crystal; symmetry; method; room-temperature resistivity [μΩ-cm]
BaAu2P4; I4/mmm; DFT (r2SCAN); 133.8
La3Sn; I4/mmm; DFT (PBEsol); 72.4